Computed values

According to B2GP-PLYP-D3(BJ)//ωB97X-D3(BJ), the gas-phase ion-pair formation e⁻ + Mo(NtBu)(NH2)2 → Mo(NH2)2⁻ + NtBu⁺ (rearranged) + e⁻ (remark: not checked against measurements; the double hybrid and the other functionals disagree; a ground state's spin is unsure; spin-contaminated) has a thermochemical threshold at 0 K of 10.57 eV. At the RPBE//r2SCAN+rVV10 level, the reaction La(SCH3)* + 2 F* → La vacancy + LaF2(SCH3)(g) at a top La atom (originally bonded to 9 F) on LaF3(0001) (1.33 nm² slab cell) (remark: not checked against measurements) shows a desorption energy of the etching product of 3.07 eV. At the HSE06 level, nitrogen replacing oxygen (N_O) in zircon-type ZrSiO4 (ground-state structure at each charge state q) (remark: the supercell may bias an open shell's anisotropy; not checked against measurements) shows an ε(0/-1) − E_VBM at ΔV/V = -1.5% (hydrostatic) of 2.502 eV, an ε(0/-1) − E_VBM at ΔV/V = +1.5% (hydrostatic) of 2.470 eV, a defect level E(0/-1) − Ev, (001) biaxial strain of -2% of 2.486 eV, a defect level E(0/-1) − Ev, (001) biaxial strain of +2% of 2.460 eV, a (0/-1) charge transition level above the VBM at -1% strain under uniaxial stress along [100], most favorable defect orientation of 2.511 eV and a (0/-1) charge transition level above the VBM at +1% strain under uniaxial stress along [100], most favorable defect orientation of 2.506 eV. At the HSE06 on r2SCAN+rVV10 geometries level, a vacuum-separated Hf0.5Zr0.5O2 (010) slab containing 6 cation layers and constructed from the monoclinic structure (space group P21/c) (Hf and Zr ordered in alternating planes, 1 × (O → 2 F) per face per 27 Å² surface cell) (remark: not checked against measurements; the k-mesh can miss a band edge) shows a bulk-referenced EA on the higher-vacuum-level side of the slab of 3.71 eV and a χ (bulk CBM, lower-E_vac side) of 3.41 eV. At the r2SCAN level, Ti diffusion along the Σ5 (310)[001] symmetric tilt grain boundary in bcc Mo (remark: this method missed its lab check) shows a substitutional titanium energy relative to the most stable titanium state there of 0.00 eV, a relative stability of the Ti_Mo–V_Mo pair (energy above the most stable Ti state there) of 1.82 eV and an energy of the Ti interstitial/interstitialcy relative to the lowest-energy Ti configuration there of 2.17 eV. At the rev-vdW-DF2 level, the reaction Ta(CH3)3(NH3)Cl2* → Ta(CH3)2(NH3)Cl2* + CH3* on N-terminated ε-TaN(10-11) (remark: the barrier may be far too high, as the path may not begin at the reactant's lowest pose) shows a d(Ta–C) at the transition state for the bond being cleaved of 3.29 angstrom, a magnitude of the imaginary vibrational wavenumber at the saddle point, slab kept rigid of 130 cm⁻¹, a net atomic Bader charges summed over the adsorbate in the transition state of -0.75 e and a change in forward activation energy on including zero-point energy of -0.06 eV. According to RPBE//rev-vdW-DF2, CH2CHCHC* → CHCHCHC* + H* on Al/Ni-terminated NiAl(110) has an ETS − EIS, with the adsorbed reactant as initial state of 0.87 eV. According to ωB97X-D3(BJ), the gas-phase abstraction TiCl4 + SiH3 → TiCl3 + SiH3Cl has a reaction entropy ΔSr (298 K, 1 bar) of 16.9 J/(mol K) and a ΔZPE of reaction of 7.8 kJ/mol. At the PBE0-D3(BJ)//ωB97X-D3(BJ) level, the unimolecular decomposition of BiF3(g) to BiF2(g) and F(g) (remark: not checked against measurements) shows a BDE at 0 K of 4.30 eV. According to LDA, Pca2₁ ZrO2 with 3.12% Ba on cation sites, compensated by vacancies on 1.56% of O sites (uniform switching with polar-spacer interchange, (111) film, ε_biax = +3%, one quasirandom Zr31BaO63 cell) (remark: the same calculation in r2SCAN+rVV10 missed its lab check; real films switch at far lower fields) has an intrinsic coercive field from the maximum slope of the switching path, forward of 6.9 MV/cm and an intrinsic coercive field from the maximum slope of the switching path, backward of 4.1 MV/cm. According to r2SCAN+rVV10, a C atom (in C10H24N3W; bonded to 3 H and C; one of 6 alike) of the adsorbed product of the step N-H* + W(NtBu)2(NMe2)2 → N-W(NtBu)2(NMe2)* + HNMe2 on (0001) surface of β-Si3N4 with NH2 and NH coverages of 6.0 and 6.0 nm⁻² (at a coverage of 0.67/nm²) (remark: the product may have lower forms) has an internuclear distance of the carbon-hydrogen bond of 1.09 angstrom, an internuclear distance of the carbon-carbon bond of 1.54 angstrom and a height relative to the topmost heavy atom of the surface before adsorption of 4.7 angstrom. According to r2SCAN, a Zn atom (bonded to 4 O at 1.90 to 2.08 Å) in a-Ga-Zn-O (cation ratio Ga:Zn = 2:1) (sample 1, generated by quenching, no defect introduced) (remark: such values missed their lab check; a learned potential made the glass) has a C_Q(⁶⁷Zn) of -16.0 MHz and a quadrupolar asymmetry parameter ηQ of 0.65. According to HSE06, a carbon-vacancy complex (C_Si–V_Si) in diamond cubic Si (Fd-3m) (ground-state structure at each charge state q) (remark: the spin is unsure) has a (0/+1) charge transition level above the VBM of 0.21 eV, a pressure coefficient of ε(+1/0) − EV of -36 meV/GPa and a pressure derivative of the (+1/0) level depth below the conduction-band minimum of 19 meV/GPa. According to PBEsol, La,Ta-codoped polar orthorhombic ZrO2 (Pca2₁) with 3.12% La and 3.12% Ta on the cation sites (zero stress, single Zr30LaTaO64 SQS cell, homogeneous polarization switching with polar and spacer layers interchanged) (remark: not checked against measurements; the saddle didn't fully converge; the band's highest image may be no saddle; another path to the same state is lower) has a polarization reversal barrier of 94.5 meV per formula unit. According to PBE0-D3(BJ)//ωB97X-D3(BJ), the gas-phase dissociative electron attachment e⁻ + TiMe → Ti⁻ + CH3 (remark: not checked against measurements) has a thermochemical threshold at 0 K of 2.10 eV. According to ωB97X-D3(BJ), gaseous CH2FCN⁻ (doublet, much stretched, anion of: fluoroacetonitrile) has an energy of zero-point vibrations of 0.908 eV, a lowest harmonic vibrational frequency of 95 cm⁻¹ and a max. harmonic vib. freq. of 3338 cm⁻¹. According to HSE06, silicon replacing oxygen (Si_O) in ZrO2 (P42/nmc) (chemical potentials referenced to the elemental phases) (remark: an unsure finite-size correction; not checked against measurements) has a defect formation energy with EF halfway between the VBM and CBM of 0.05 eV, a preferred defect charge q with the electron chemical potential at mid-gap of 6 e and a formation energy E_f of the defect with charge +6 for a Fermi level at the top of the valence band of -17.16 eV. According to rev-vdW-DF2//r2SCAN+rVV10, the reaction [C5HF6O2]* + HfCp(NMe2)3 → NMe2* + [C5HF6O2]Hf(C5H5)(NMe2)2* (HfCp(NMe2)3 = (cyclopentadienyl)tris(dimethylamido)hafnium) at a full inhibitor layer of hexafluoroacetylacetone (enol) (bound by Hhfac + OH* → C5HO2F6* + H2O; 2.5 per nm²) on amorphous HfO2 surface with an OH density of 6.7 nm⁻² (in-plane cell area 1.19 nm²) (remark: not checked against measurements; from a constrained structure, not a true saddle; one patch of a glass that a learned potential made) has an ETS relative to the separated reactants of 3.77 eV and an ETS − EIS, with the adsorbed state as initial state (IS) of 4.38 eV. At the PBEsol (partly with r2SCAN force constants) + T-matrix and Boltzmann transport level, interstitial Zn in C (Fd-3m) (charge +2, no free-carrier scattering, 1e20 defects/cm³) (remark: the same calculation in r2SCAN missed its lab check on dopants that give free carriers; from a small supercell, whose images affect the defect strongly) shows a mode-averaged phonon-defect scattering rate at 4 THz with only the interatomic force constants (IFCs) perturbed of 36 ns⁻¹, a mode-averaged phonon-defect scattering rate at 6 THz with only the interatomic force constants (IFCs) perturbed of 680 ns⁻¹, a mode-averaged phonon-defect scattering rate at 8 THz with only the interatomic force constants (IFCs) perturbed of 840 ns⁻¹, a mode-averaged phonon-defect scattering rate at 12 THz with only the interatomic force constants (IFCs) perturbed of 210 ns⁻¹, a mode-averaged phonon-defect scattering rate at 16 THz with only the interatomic force constants (IFCs) perturbed of 230 ns⁻¹ and a mode-averaged phonon-defect scattering rate at 24 THz with only the interatomic force constants (IFCs) perturbed of 240 ns⁻¹. At the PBEsol + Boltzmann transport with a constant relaxation time level, LuRh3B2 (P6/mmm) (cell and coordinates from the r²SCAN meta-GGA) (remark: the same calculation in r2SCAN missed its lab check on Hall coefficients for a constant mean free path; may not be converged; so anisotropic that a polycrystal's value can lie far from the mean) shows an ordinary Hall coefficient R0 at 295 K in a weak field parallel to a (negative for electron-like carriers) of 1.65 ×10⁻¹⁰ m³/C, a low-field ordinary Hall coefficient RH at 295 K for B ∥ c of -0.131 ×10⁻¹⁰ m³/C and an orientation-averaged normal Hall coefficient at 295 K (low field, negative for n-type conduction) of 1.06 ×10⁻¹⁰ m³/C. According to HISS, F_O in amorphous In-Ga-Zn-O (In:Ga:Zn = 1:4:1) (on a threefold-coordinated O site with Ga neighbors at 1.83, 1.87 and 1.97 Å in the pristine host) (remark: a learned potential made the glass; not checked against measurements; one site in one model) has an O-vacancy filling reaction energy vs. ½F2 (q_empty = 0, q_filled = +1, EF at CBM, favorable below zero) of -4.41 eV and an O-vacancy filling reaction energy vs. ½F2 (q_empty = +2, q_filled = +1, EF at CBM, favorable below zero) of -5.73 eV. According to transition-state theory on optB88-vdW//r2SCAN+rVV10, the reaction O-H* + RuCpEt(CO)2 → O-RuEt(CO)2* + CpH (RuCpEt(CO)2 = dicarbonyl(cyclopentadienyl)(ethyl)ruthenium) at a full inhibitor layer of (dimethylamino)trimethylsilane (bound by SiMe3(NMe2) + H* → SiC3H9* + C2H7N; 2.8 per nm²) on amorphous SiO2 surface with an OH density of 4.1 nm⁻² (cell footprint 1.45 nm², gas pressure set to 10 Pa) (remark: not checked against measurements; a higher saddle may lie on the way; an unconfirmed saddle; one patch of a glass that a learned potential made; the separated products may be too high; the slab has a lower form; with estimated vibrations) has a log10 of the net turnover frequency in s⁻¹ at 150 °C, neglecting competing reactions of -30.1, a log10 of the net turnover frequency in s⁻¹ at 250 °C, neglecting competing reactions of -24.7 and a log10 of the net turnover frequency in s⁻¹ at 350 °C, neglecting competing reactions of -21.1. At the PBEsol + Boltzmann transport with a constant relaxation time level, MgZn2-type KAg2 (cell and coordinates from the r²SCAN meta-GGA) (remark: the same calculation in r2SCAN missed its lab check on Hall coefficients for a constant mean free path) shows an ordinary Hall coefficient R0 at 295 K in a weak field parallel to a (negative for electron-like carriers) of -1.54 ×10⁻¹⁰ m³/C, a low-field ordinary Hall coefficient RH at 295 K for B ∥ c of -2.66 ×10⁻¹⁰ m³/C and an orientation-averaged normal Hall coefficient at 295 K (low field, negative for n-type conduction) of -1.91 ×10⁻¹⁰ m³/C. At the r2SCAN + Boltzmann transport level, Heusler Cu2HfAl (Fm-3m) (remark: this method missed its lab check) shows an intrinsic (phonon-limited) resistivity ρ at 295 K of 12.9 micro-ohm cm, an intrinsic (phonon-limited) resistivity ρ at 373 K of 16.5 micro-ohm cm and an intrinsic (phonon-limited) resistivity ρ at 673 K of 30.1 micro-ohm cm. According to rev-vdW-DF2, an adatom of F on free-standing monolayer 1T-HfSe2 (remark: depends on the cell's size; not checked against measurements) has a binding energy of the free neutral atom to the sheet (positive if bound) of 3.58 eV. At the HSE06 level, interstitial H near the interface of SiO2 on Si(001) under 1.5% biaxial tension (8.2 Å into the Si from interface 1, bonded to 2 Si at charge +1, bonded to 1 Si at charge -1) (remark: one site in one model; this method missed its lab check) shows an effective correlation energy U for defect charge q = 0 of -0.04 eV. At the r2SCAN level, polar orthorhombic (Pca2_1) HfO2, Y on 12.5% of cation sites, Ti on 6.25% of cation sites, compensating O vacancies on 3.12% of O sites (mechanically free, single Hf26Y4Ti2O62 SQS, monodomain, long axis as 1, polarization as 3, sign of P taken from the fluorite reference) (remark: not checked against measurements; the polar phase is strongly distorted) shows a piezoelectric modulus e33 of -0.57 C m⁻², a piezoelectric modulus e31 of -0.78 C m⁻², a piezoelectric modulus e32 of -0.60 C m⁻², a piezoelectric modulus e15 of -0.01 C m⁻² and a piezoelectric modulus e24 of 0.70 C m⁻². At the rev-vdW-DF2 level, the reaction SiHF* → SiH* + F* on Si-terminated Mo5Si3(110) shows a d(F–Si) at the transition state for the bond being cleaved of 2.60 angstrom, a magnitude of the imaginary vibrational wavenumber at the saddle point, slab kept rigid of 93 cm⁻¹, a net atomic Bader charges summed over the adsorbate in the transition state of -0.79 e and a change in forward activation energy on including zero-point energy of -0.03 eV. According to r2SCAN on r2SCAN+rVV10 geometries, the reaction Si-Si + H2O → Si-OH + H-Si of one molecule with one Si-Si bond in silicon-rich hydrogenated amorphous silicon nitride (SiN:H) with 13% H (modelled as Si52N56H16) (at one 2.37 Å bond picked for a low product, with the attacked Si bonded to 3 N and 1 Si, and the leaving Si to 3 N and 1 Si at angles of 98°, 98° and 117° to the bond) (remark: not checked against measurements; the glass is a bond-switching model) has a pre-reactive complex energy relative to the separated reactants (free molecule and empty glass) of 0.66 eV. According to rev-vdW-DF2//r2SCAN+rVV10, the reaction MoO2Cl2 → MoO2Cl2* (between the inhibitors) at a full inhibitor layer of benzotriazole (bound by benzotriazole → C6H4N3* + ½ H2; 5.0 per nm²), less one molecule per cell, on clean TiN(100) (in-plane cell area 1.78 nm²) (remark: not checked against measurements) has an energy of the adsorbed products relative to the separated reactants of -1.49 eV. According to ωB97M-V without VV10//ωB97X-D3(BJ), gaseous YH(OEt)2 (name: diethoxohydridoyttrium) (remark: not checked against measurements) has a static isotropic electronic polarizability α_iso of 15.6 Å3. According to PBE0-D3(BJ) on r2SCAN+rVV10 geometries, one Ar atom in amorphous Si40O70 (SiOₓ, x = 1.75) (single-cell bottleneck in a ring containing 7 silicon and 7 oxygen atoms, center-to-nearest-atom distance 1.96 Å in the pristine glass, closest approach 2.60 Å between Ar and O) (remark: not checked against measurements; the glass is a bond-switching model) has a bottleneck energy of the easiest permeation path through the glass, relative to the permeant in vacuum of 1.28 eV and a diffusion barrier (highest point on the lowest-barrier path through the glass, relative to the lowest-energy site) of 1.54 eV.